DFT results

Si0.5Ge0.5(100)-(2×1), with one H on each dimer atom, etch step H(g) → H (on its neighbour Si), with the surface's Ge-Si parted (the first reaction of H• near the Ge-Si dimer bond of (*Si)2(*SiH)GeH), near the site: one Si atom starts bonded to H at 1.49, Ge at 2.38, Ge at 2.39, Ge at 2.44 Å, 1.22 nm² cell by HSE06-D3(BJ)//r2SCAN+rVV10 with a ωB97M-V cluster correction (remark: not checked against measurements; one random arrangement of the alloy) → product energy with respect to the separated reactants -1.23 eV
a single Mn adatom at an A step (with a square microfacet) of Ag(111) by r2SCAN+rVV10 (remark: this method missed its lab check on barriers; the adatom is metastable, as it's lower once it enters or rearranges the surface) → activation energy for adatom hopping on the upper terrace 0.051 eV, step-edge diffusion barrier (hopping along the step's foot) 0.300 eV, E_hop for descent over the step (from the upper edge) 0.410 eV, Ehrlich-Schwoebel (ES) barrier, hopping mechanism, as descent saddle minus terrace saddle 0.395 eV, descent saddle-point energy for the exchange mechanism, relative to the upper-edge adsorption site 0.220 eV, saddle-point energy for step descent by exchange relative to the terrace-diffusion saddle point 0.205 eV
CuAu-I ordered InGaAs2 [P-4m2], Si on Ga's site next to a vacancy of As, In and Ga in alternate (001) planes (the real alloy is mostly random), charge 0, atom: In with 3 As at 2.69 to 2.76 Å and 1 In at 2.95 Å, 2.1 Å from the defect by r2SCAN ΔSCF (remark: such values missed their lab check, which had only other elements; one k-point can split like atoms by about 0.3 eV) → In 3d core-level shift (CLS) referenced to the ideal bulk crystal -0.15 eV, initial-state In 3d binding-energy shift with respect to the pristine crystal -0.01 eV, final-state contribution to the In 3d core-level shift relative to the perfect crystal -0.14 eV
AlN (aluminium nitride), Ce_Al defect, neutral spin-1/2 center, direction-averaged by HSE06 (partly with r2SCAN force constants) + T-matrix and Boltzmann transport (remark: the same calculation in r2SCAN missed its lab check; leaves out scattering by the defect's spin or reorientation) → κ_L at room temperature with 1 × 10¹⁷ defects/cm³ 336 W m-1 K-1, κ_lat(300 K) at a defect concentration of 1×10¹⁸ cm⁻³ 314 W m-1 K-1, k_L (300 K, defect conc. 1e19 cm⁻³) 241 W m-1 K-1, lattice contribution to the thermal conductivity at room temperature with 1 × 10²⁰ defects per cm³ 108 W m-1 K-1, κ_L at room temperature with 1 × 10²¹ defects/cm³ 28.5 W m-1 K-1
the aqueous oxidation of the Ga-P bond of Ga(OH)2(H2O)-PH2 (a cluster model of GaP) by H2O2, 3 further explicit waters, etchant at 1 mol/L, multistep oxidation by ωB97M-V/SMD//B3LYP-D4 (remark: this method missed its lab check; the change with temperature is unreliable; probably too high, as this functional overestimates saddles with a long O-O bond; the metal has fewer neighbors than in many solids, so may react far more easily than its film; the metal may hold too few waters; ωB97M-V's barriers on metals are below measured ones) → largest free energy barrier at 80 °C measured from the reactants or any preceding minimum 107.0 kJ mol⁻¹, log10 of the Eyring rate constant per bond (s⁻¹) at 80 °C and 1 M etchant -3.0
surface reaction HCOOH_ads → CHOH_ads + O_ads on Ru(0001) with 5.9 × 10¹⁴ cm⁻² of preadsorbed O, in-plane cell area 1.02 nm² by rev-vdW-DF2 (remark: not checked against measurements) → ΔE_rxn (species adsorbed separately) 0.25 eV
Rh (elemental rhodium) [Fm3̄m], isolated 1.21 nm thick (110) slab, 9 layers of atoms, upper face decorated with ordered fluorine adatoms at an areal density of 9.8 nm⁻² by PBEsol on rescaled r2SCAN geometries (remark: functionals differ widely on its moments) → maximum magnetic moment per atomic site 0.00 Bohr magnetons
OH-terminated α-Al₂O₃(0001) with terminal and bridging OH densities of 5.1 and 5.1 nm⁻², respectively, Cl atom (bonded to Hf; accepting an H bond from O; one of 2 alike) of intact adsorbed HfCl4, coverage 0.73 × 10¹⁴ cm⁻² by PBEsol ΔSCF on r2SCAN+rVV10 geometries (remark: its lab check passed, but had no case like this; a bond of the surface opens) → Cl 2p3/2 binding energy (referenced to the vacuum level of the adsorbate-free surface, calibrated to one measured line) 204.80 eV
amorphous oxide of In and Zn in the atomic ratio 5:1, O atom (bonded to 3 In and 1 Zn; 3.43 Å from the defect) at an O vacancy holding two H (charge 0; as two H on metals; the missing O was bonded to 3 In; nearest metals In at 1.8 Å, In at 2.2 Å, In at 2.3 Å, In at 3.1 Å and In at 3.3 Å) by HSE06 on r2SCAN geometries (remark: such values missed their lab check; a learned potential made the glass; includes a lasting rearrangement of the glass) → ¹⁷O quadrupolar coupling constant C_Q -1.36 MHz
Si (elemental silicon), Clᵢ defect, charge 0, spin 1/2, about C2 symmetry, nucleus: Si with 1 Cl at 2.17 Å and 3 Si at 2.31 to 2.37 Å, with the most spin, mean of 2 alike by HSE06 (remark: the cell is far too small for this state; sensitive to the k-mesh) → N↑ − N↓ in the atom's Voronoi cell 0.069 electrons, spin-up minus spin-down s occupation in the atom's PAW sphere 0.008 electrons, PAW-sphere p spin population of the atom 0.017 electrons, d-orbital spin population in the atom's PAW sphere 0.001 electrons
Ge(110) with a monolayer of H (one on each outermost Ge atom), etch step (*Ge)(*GeH)2Ge• + NF3(g) → (*Ge)(*GeH)2GeF + NF2(g) (the dangling bond taking F from NF3), simulation cell of 1.36 nm² by r2SCAN+rVV10 (remark: its k-points omit Γ, so the gap may be too wide) → vacuum-referenced highest occupied eigenvalue of the slab prior to the step -4.87 eV, lowest unoccupied level of the slab relative to the vacuum level before reaction -4.05 eV, highest occupied eigenvalue of the reacted slab, referenced to the vacuum level, with no gas-phase products present -5.18 eV
antiparallel bilayer of CdI2-type ZnBr2 on ZrSe2 in AbC CbA stacking, site order bottom to top, uppercase = anion, coherently strained layers by optB86b-vdW (remark: not checked against measurements; sensitive to the choice of valence shells) → relative energy ΔE (reference: AbC AcB stacking) 68.25 meV per unit cell, interlayer distance between facing atomic planes 3.713 angstrom
α-quartz SiO₂(0001) with 9.7 geminal silanols/nm² and 5.6 added HF/nm², one impact of a neutral 25 eV Ar atom, θ = 0°, aim point 0.1 Å from the topmost Si atom, impact parameters 0.63 Å to O at 3.1 Å above the top and 0.63 Å to H at 2.6 Å above the top, T = 0 K by RPBE on r2SCAN geometries (remark: not checked against measurements; a longer run might end differently; one trajectory, not a mean) → total-energy difference, final state (relaxed slab, departed species at rest) minus initial state (undisturbed slab, free projectile) 0.83 eV
zircon-type hafnium(IV) silicate, Co_Hf defect, charge -2, spin 3/2, about Cs symmetry, nucleus: O with 1 Si at 1.60 Å, 1 Co at 2.05 Å and 1 Hf at 2.16 Å, 2.05 Å from the atom with the most spin by PBEsol on HSE06 geometries → isotropic ¹⁷O HFCC -19.4 MHz, A_dip(¹⁷O) (A∥ = A_iso + 2A_dip) -2.69 MHz, N↑ − N↓ in the atom's Voronoi cell 0.045 electrons
gaseous Sc(iPr)Cl2⁺, doublet, rearranged, cation of: dichloro(isopropyl)scandium by ωB97X-D3(BJ) → Hirshfeld partial charge on scandium 0.70 e, per-atom Cl Hirshfeld charge -0.15 e, unpaired spin population on scandium from Hirshfeld analysis 0.14, min. Hirshfeld spin on one Cl atom 0.01, most positive spin population of an individual chlorine atom from Hirshfeld analysis 0.02
bixbyite diindium trioxide [Ia3̄], V_In-Fᵢ pair, 6-fold O-coordinated In site, mean distance 2.19 Å, total magnetic moment 2 μB for q = 0 and 1 μB for q = -1 by r2SCAN + one-dimensional multiphonon theory with HSE06 coupling (remark: the same atoms are lower as another defect; one charge is never the lowest (negative U); the host also self-traps holes; from an extrapolated curve; other routes probably dominate; such values missed their lab check badly, and real capture can be far faster) → σ_p(T = 300 K) for direct multiphonon capture of a hole at a defect of charge -1 1.7e-15 cm²
IrO2 [P42/mnm], I migration by the interstitial mechanism by r2SCAN (remark: not checked against measurements; the small cell strains the interstitial, raising its energy; in at least one functional the barrier is too small to resolve; reaching this path from the most stable site may cost more) → [001] migration barrier ΔE_mig without zero-point vibrational energy (ZPVE) 0.29 eV, ZPE-corrected diffusion barrier along [001] 0.27 eV
the aqueous cleavage of the Si-N bond of SiF2-NH in the ring SiF2NH(SiH2NH)3 (a cluster model of silicon nitride) by H3PO4, 3 further explicit waters, etchant at 1 mol/L, associative path by ωB97M-V/SMD//B3LYP-D4 (remark: this method missed its lab check; the change with temperature is unreliable; ωB97M-V's Si-N barriers are far below those from measured etch rates) → largest free energy barrier at 80 °C measured from the reactants or any preceding minimum 61.1 kJ mol⁻¹, log10 of the Eyring rate constant per bond (s⁻¹) at 80 °C and 1 M etchant 3.8, largest free energy barrier at 160 °C measured from the reactants or any preceding minimum 78.3 kJ mol⁻¹, log10 of the Eyring rate constant per bond (s⁻¹) at 160 °C and 1 M etchant 3.5
saddle-point configuration for an inward C hop at the Ti(0001) surface, 1.9 × 10¹⁴ C atoms/cm², between the preferred subsurface site in the top 2.15 Å and the preferred site 2.15–4.3 Å deep by rev-vdW-DF2 (remark: magnetic, but relaxed without spin; a whole plane shifted sideways, so it may depend on the slab's size) → maximum host-atom displacement Δr_max 0.65 angstrom, lattice distortion energy of the host 1.60 eV
monoclinic (P21/c) HfO2 with Si on 6.25% of the cation sites and Sn on 6.25% of the cation sites, stress-free, one quasi-random Hf28Si2Sn2O64 cell by r2SCAN (remark: not checked against measurements) → shortest axis of the pseudocubic unit cell 5.088 angstrom, intermediate pseudocubic lattice parameter 5.099 angstrom, max(a_pc, b_pc, c_pc) 5.355 angstrom
H_i defect in amorphous In-Si-Zn oxide, cation ratio In:Si:Zn = 3:1:2, E_F at CBM, ½H₂ as reference state, 145-atom structure no. 6 by DD-PBE0 (remark: a learned potential made the glass; not checked against measurements) → site-minimum formation energy, charge +1 -0.47 eV, minimum E_form over sites (q = -1, non-hydride structures omitted at q = -1) 0.04 eV
a-InGaZnO₄ at a low density of 5.53 g/cm³, O atom (bonded to 3 In and 1 Zn; 2.91 Å from the defect) at an O vacancy with one H 3.2 Å away (charge -1; as H on metal; the missing O was bonded to 3 In and 1 Ga; the metals nearest to the vacant site are Zn at 1.4 Å, In at 1.8 Å, In at 2.3 Å, Ga at 3.0 Å and Ga at 3.5 Å) by r2SCAN (remark: not checked against measurements; a learned potential made the glass; metals trap two of the electrons, and in HSE06 such forms are almost never as stable as charge +1; includes a lasting rearrangement of the glass; without the cell's charged background, about 0.2 eV higher per unit of positive charge; with the core hole its sign may differ) → initial-state O 1s core-level binding energy shift relative to the O average in the defect-free film 0.23 eV, initial-state O 1s core-level binding energy shift relative to the same atom in the defect-free structure 0.26 eV
Ruddlesden-Popper Ba3Hf2O7, (001) film at -2% biaxial strain, space group Ccce, the ideal Ruddlesden-Popper cell's axes a ≤ b by r2SCAN+rVV10 (remark: this method missed its lab check; its symmetry isn't settled; r2SCAN+rVV10 missed a lab check of how strain shifts anatase's soft mode) → a-axis soft-mode frequency 123 1/cm, soft-mode wavenumber along b 123 1/cm, soft-mode frequency (E ∥ c) 135 1/cm, ratio of the soft-mode dielectric strength to the ionic permittivity along a 0.13, relative contribution of the soft mode to the lattice dielectric constant along b 0.13, relative weight of the soft mode in the phonon part of the permittivity (E ∥ c) 0.28
Ir (iridium) [Fm3̄m], (5 5 1̄)-oriented surface, unreconstructed (110) vicinal by PBEsol (remark: not checked against measurements) → work function Φ 5.12 eV